First-principles data

Crystal & Space group & Case & Functional & Remark & Result \\
\hline
Ca2Y4Au4ZnAgIn6 & #44 & - & r2SCAN meta-GGA & - & bulk modulus 75 GPa \\
ordered Ga0.2Al0.8As0.4Sb0.6 & #119 & substitutional germanium on the gallium site (Ge_Ga), 1/5 substitution & r2SCAN meta-GGA & - & substitution energy 1.6 eV \\
MgScZrIr (110) & #216 & 9.4 Å thick film & r2SCAN meta-GGA & - & mean distance to the nearest neighbour 2.770 Å; distance between the film's outermost nuclei 9.229 Å; shortest distance between two atoms 2.574 Å \\
BaRh2Zn (11-20) & #160 & 8.7 Å thick film & r2SCAN meta-GGA & - & surface energy 1.2 J/m2 \\
Sc4Ru3Pd & #123 & neutral ruthenium vacancy (V_Ru) (site 2 of 3), 32-site supercell, all Δμ = 0 relative to the elemental phases & DFT-LDA & doubtful: it includes the strain energy of another functional's geometry & formation energy 1.1 eV \\
Cd2Hg4S3Se3 & #8 & - & r2SCAN+rVV10 & doubtful: it includes the strain energy of another functional's geometry & formation energy -0.4 eV/atom \\
Zr5CuSb3 & P63/mcm & - & DFT (PBEsol) & - & density of states within about 0.4 eV of the Fermi level 0.594 states/eV per atom \\
Lu3InS6 & #148 & - & HSE06 hybrid DFT & - & calculated band gap 2.8 eV \\
TiMoSi4 & C2/m & (100) surface, 13.5 Å film & PBEsol+DMFT & - & largest lasting moment of a d shell in the paramagnet 0.124 μB; largest instantaneous moment of a d shell 1.711 μB; mass enhancement of the quasiparticles 1.086 \\
NiSiP2 & #156 & - & HSE03 & - & density of states within about 0.2 eV of the Fermi level 0.265 states/eV per atom; mean Fermi velocity 7.099 10⁵ m/s \\
hcp Ba & #194 & neutral lattice vacancy (V_Ba), 36-site supercell, all Δμ = 0 relative to the elemental phases & PET-OMAD-S (machine-learned potential) & - & formation energy 0.9 eV \\
Mg2IrCu3 & #166 & neutral antisite iridium on the magnesium sublattice (Ir_Mg), 24-atom host supercell & DFT (PBEsol) & - & density of states within about 0.4 eV of the Fermi level 0.492 states/eV per atom \\